Calculated properties

crystal; symmetry; case; functional; remark; result
chromium tetraphosphide (CrP4); Immm; -; optB88-vdW; -; "density of states within about 0.4 eV of the Fermi level 0.501 states/eV per atom; spin polarisation near the Fermi level 1.19 %; largest spin moment on one atom 1.643 μB"
La2SnPbO2; P4mm; -; DFT (PBEsol); doubtful; density of states within about 0.4 eV of the Fermi level 0.305 states/eV per atom
Mg9InSi2; P4/mmm; -; SG4; -; density of states within about 0.4 eV of the Fermi level 0.366 states/eV per atom
LaCo2BGe; I4mm; -; r²SCAN+rVV10; -; density of states within about 0.4 eV of the Fermi level 0.549 states/eV per atom
CsTaF3; Pm-3m; -; r2SCAN meta-GGA; doubtful: a missing or small moment may come from starting with too little spin, or none; density of states within about 0.4 eV of the Fermi level 0.907 states/eV per atom
chromium monocarbide (CrC); Fm-3m; -; HSE06 hybrid DFT; -; "density of states within about 0.4 eV of the Fermi level 0.209 states/eV per atom; spin polarisation near the Fermi level 78.40 %; highest zone-centre vibration of the computed cell 560.9 cm⁻¹; largest spin moment on one atom 2.312 μB"
hexagonal hafnium diboride; -; -; PBEsol+SOC; -; density of states within about 0.4 eV of the Fermi level 0.099 states/eV per atom
Sb5AlN3P3; P3m1; on the lattice of In5AlN3P3; DFT-LDA; -; density of states within about 0.4 eV of the Fermi level 0.348 states/eV per atom
Sc2Au2CdCu; I4/mmm; -; HISS; -; density of states within about 0.4 eV of the Fermi level 0.182 states/eV per atom
Ni4Bi3PTe4; P3m1; -; revTPSS; -; density of states within about 0.4 eV of the Fermi level 0.455 states/eV per atom
magnetite (Fe3O4); Fd-3m; at 15 GPa; HSE06 hybrid DFT; -; "density of states within about 0.4 eV of the Fermi level 0.201 states/eV per atom; spin polarisation near the Fermi level -100 %"
diamond cubic lead; -; -; SG4; -; density of states within about 0.4 eV of the Fermi level 0.296 states/eV per atom